Crystal, Space group, Case, Theory, Remark, Result
Hg2Al3InSe8, C2, -, PET-OMAD-S (machine-learned potential), -, "polycrystalline shear modulus in the Voigt-Reuss-Hill approximation 19.31 GPa; isotropic Young's modulus in the Voigt–Reuss–Hill (VRH) scheme 48.48 GPa; highest Gamma-point phonon wavenumber of the calculated cell 380.0 cm-1; energy of mixing ΔE_mix (reference states: HgIn2Se4 and HgAl2Se4, both in space group I-4) 1.718 meV atom⁻¹"
orthorhombic SrMgO2, #62, "(001) surface plane, 16.3 Å thick", PBE+D3(BJ), doubtful: it includes the strain energy of another functional's geometry, γ_surf 1.5 J m⁻²
C14 ZrAl2, P63/mmc, "(10-10) surface, 9.1 Å film", r2SCAN, -, density of electronic states g(E) within roughly 0.2 eV on either side of the Fermi level 0.534 states/eV per atom
hexagonal FePd, #194, "(10-10) surface plane, 7.0 Å thick", PBEsol, -, magnetic moment 1.6 μB/atom
InGaSeTe, P-6m2, "neutral Ga-on-In antisite, 32-atom cell", LDA, -, calculated energy gap between occupied and unoccupied states 0.000 eV
tetragonal HfZrO4, #88, "(110) surface plane, 3.6 Å thick", PBEsol, -, calculated E_gap 3.6 eV
orthorhombic NiSi, #59, "(010) surface plane, 11.4 Å thick", PBEsol, -, γ_surf 1.9 J m⁻²
orthorhombic LaSc2S3, #71, -, AM05, doubtful: it includes the strain energy of another functional's geometry, formation enthalpy -1.9 eV per atom
orthorhombic NaLiAg2Cl4, #25, "Li-site Ca (Ca_Li), substitution level 1/4", PBEsol, -, energy of substitution -0.5 eV
trigonal Al4N3P, #156, -, r2SCAN, -, mean atomic volume 12 Å^3/atom
Pb2Si4C5Ge, Cm, -, LAK, doubtful: it includes the strain energy of another functional's geometry, formation enthalpy 0.5 eV per atom
orthorhombic MnFeCoNi, #25, -, LDA, -, density of electronic states g(E) within roughly 0.2 eV on either side of the Fermi level 1.191 states/eV per atom; Fermi velocity averaged over the Fermi surface 2.278 10⁵ m/s; DOS spin polarization near E_F 32.33 %; largest atomic spin magnetic moment 2.345 Bohr magnetons